First-principles data

At the DFT (r2SCAN) level, In2NiRh (space group P4/mmm) shows a mean Bader basin volume (Ni) of 13.9 Å³, a mean Bader basin volume (Rh) of 18.0 Å³ and a mean Bader basin volume (In) of 15.7 Å³. At the DFT (r2SCAN) level, AgB2Cl8K (space group R-3) shows a volume of 23.3 Å³/atom.